First-principles data

r2SCAN+rVV10 predicts that zincblende lithium bromide has a max. thickness-shear k² of 8.1 %, a largest transverse piezoelectric stress coefficient e31,f of a film clamped in plane of 0.21 C/m² and a highest thin-film figure of merit for energy harvesting (e31,f²/ε) of 1.0 GPa.